DFT results

rev-vdW-DF2 run on NH3 adsorbed on Mo(321) with an F precoverage of 7.2 nm⁻², simulation cell of 1.11 nm² in the surface plane finished: shortest bond from adsorbate N to surface Mo = 2.32 Å, N-H bond length within the adsorbate = 1.03 Å